DFT results

The reaction O-H* + Ge2H6 → O-GeH2(GeH3)* + H2 on amorphous SiO2 with 4.1 OH per nm² (1.45 nm² cell, gas at 10 Pa) was studied in transition-state theory on rev-vdW-DF2//r²SCAN+rVV10 (remark: this method missed its lab check on sticking probabilities; one patch of a glass that a learned potential made; the slab has a lower form), where its Arrhenius activation energy of the reaction from the adsorbed state (250 °C) equals 1.58 eV, its log10 of the rate constant of the reaction from the adsorbed state in s⁻¹ (250 °C) equals -3.5, its log10 of the reverse rate constant in s⁻¹ (250 °C) equals -5.3 and its log10 of the reaction probability per collision (250 °C) equals -15.2.

The reaction N-H* + Hf(NMe2)4 → N-Hf(NMe2)3* + HNMe2 (Hf(NMe2)4 = tetrakis(dimethylamido)hafnium) at a full inhibitor layer of butanal (bound by butanal → C4H8O*; 0.9 per nm²) on non-crystalline Si3N4 with 4.3 surface NH2 and 4.3 surface NH per square nanometer (1.16 nm² cell, gas at 10 Pa) was studied in transition-state theory on HSE06-D3(BJ)//r²SCAN+rVV10 (remark: not checked against measurements; its edge-sharing tetrahedra may be unusually reactive; one patch of a glass that a learned potential made; the slab has a lower form; with estimated vibrations), where its Arrhenius activation energy of the reaction from the adsorbed state (250 °C) equals 0.28 eV, its log10 of the rate constant of the reaction from the adsorbed state in s⁻¹ (250 °C) equals 10.4, its log10 of the reverse rate constant in s⁻¹ (250 °C) equals 11.7 and its log10 of the reaction probability per collision (250 °C) equals -2.9.